Formula	Space group	Case	Functional	Magnetization M [μB per atom]
Mn3Ag2Cu5	P4/mmm	biaxial ε∥ = +0.8%, (001) plane	GGA-PBEsol	1.1